First-principles data

AsHfTi (space group P-62m, no. 189) by PET-OMAD-S (machine-learned potential) → atomic volume 17 Å3/atom
Cu4Si (space group I4/m, no. 87) by PET-OMat-S (machine-learned potential) → atomic volume 12 Å3/atom